RPBE//rev-vdW-DF2 gives CHOH adsorbed on the (10-15) surface of Ru precovered with 1.2 chd per nm² (1.69 nm² cell, chd: 1,3-cyclohexadiene) (remark: the same calculation in rev-vdW-DF2 missed its lab check on clean surfaces; the clean surface's cell may differ in width) a change in adsorption energy from the clean surface (positive if weaker) of 0.01 eV.
rev-vdW-DF2 predicts that Si₂H₆ on NbSi₂(10-12) with Si termination and an Cl precoverage of 9.1 per nm² (supercell area of 1.53 nm²) (remark: this method missed its lab check on clean surfaces; the surface itself rearranges; the layer rearranges into a lower form than its reference; an adsorbed state may be short-lived; it may split as it lands; the layer has a lower arrangement that the search missed; the search may have missed a lower arrangement of the layer; may include a further rebuilding of the surface; it binds differently on the clean surface) has a change in adsorption energy from the clean surface (positive if weaker) of 0.65 eV.
optB88-vdW//rev-vdW-DF2 predicts that CH₃OH on acac-precovered Ir(111) (3.1 acac/nm²) (1.61 nm² cell, acac: acetylacetonate) (remark: the same calculation in rev-vdW-DF2 missed its lab check on clean surfaces; the layer has a lower arrangement that the search missed; the search may have missed a lower arrangement of the layer; the clean surface's cell may differ in width; it binds differently on the clean surface) has a change in adsorption energy from the clean surface (positive if weaker) of 0.21 eV.
optB88-vdW//rev-vdW-DF2 gives SiH(CH₃)₃ on CH₃/Mo(110) at a precoverage of 7.1 CH₃/nm² (supercell area of 1.12 nm²) (remark: the same calculation in rev-vdW-DF2 missed its lab check on clean surfaces; an adsorbed state may be short-lived; it may split as it lands) a change in adsorption energy from the clean surface (positive if weaker) of 0.04 eV.
optB88-vdW//rev-vdW-DF2 predicts that BH₃ on acac-precovered Rh(211) (1.7 acac/nm²) (1.78 nm² cell, acac: acetylacetonate) (remark: the same calculation in rev-vdW-DF2 missed its lab check on clean surfaces; the clean surface's cell may differ in width) has a change in adsorption energy from the clean surface (positive if weaker) of 0.01 eV.
optB88-vdW//rev-vdW-DF2 predicts that TaI₅ on Al₃Ta(110) with Al termination and an I precoverage of 5.7 per nm² (supercell area of 1.4 nm²) (remark: the same calculation in rev-vdW-DF2 missed its lab check on clean surfaces; an adsorbed state may be short-lived; it binds differently on the clean surface) has a change in adsorption energy from the clean surface (positive if weaker) of 1.77 eV.
optB88-vdW//rev-vdW-DF2 gives WOCl₄ on the Si-terminated (112) surface of tetragonal WSi₂ bearing 3.2 N(CH₃)₂ species per nm² (supercell area of 1.24 nm²) (remark: the same calculation in rev-vdW-DF2 missed its lab check on clean surfaces; an adsorbed state may be short-lived) a change in adsorption energy from the clean surface (positive if weaker) of 0.03 eV.
optB88-vdW//rev-vdW-DF2 predicts that SiH₃ on the Si-terminated (112) surface of tetragonal MoSi₂ bearing 1.8 C₆H₆ species per nm² (supercell area of 1.65 nm²) (remark: the same calculation in rev-vdW-DF2 missed its lab check on clean surfaces; an adsorbed state may be short-lived; the clean surface's cell may differ in width) has a change in adsorption energy from the clean surface (positive if weaker) of 0.16 eV.